Within rev-vdW-DF2, Cu substituting for Ni in V7Ni (space group Im-3m) (1 in 4) is found to have a density of states within about 0.4 eV of the Fermi level of 1.394 states/eV per atom.

A (001) slab of CoNi2Se4 (space group C2/m, No. 12) (5.3-Å-thick slab) was studied in BEEF-vdW, where its theoretical band gap equals 0.00 eV.

Within HSE06, a (101) slab of Na4SnSe4 (space group P-421c, No. 114) (10.8-Å-thick slab) (remark: doubtful: it includes the strain energy of another functional's geometry) is found to have a surface energy of 0.23 J/m².

A V_O⁰ center in BaCdOSe (space group P63mc, No. 186) (32-atom supercell) was studied in RS-DDH, where its theoretical widest gap near the Fermi level equals 1.925 eV and its theoretical gap between filled and empty levels equals 1.925 eV.

Within HSE06, a (11-20) slab of rubidium hexafluorohafnate (Rb2HfF6) (space group P-3m1, No. 164) (6.1-Å-thick slab) is found to have a theoretical smallest direct gap of 8.045 eV.

A V_Al⁰ center (site 4 of 4) in In2Al4PSb5 (space group P1, No. 1) (24-atom supercell) was studied in HSE06, where its theoretical gap between filled and empty levels equals 0.000 eV.

Within r2SCANh, RbCuZnS2 (space group Cmme, No. 67) is found to have a theoretical band gap of 3.22 eV.

Within HSE12s, Sr2CoCuP2 (space group P-6m2, No. 187) (remark: doubtful: the run may have ended in a false, metastable or unconverged electronic or spin state) is found to have a density of states within about 0.2 eV of the Fermi level of 0.111 states/eV per atom, a spin polarisation near the Fermi level of -47.74 % and a largest spin moment on one atom of 2.080 μB.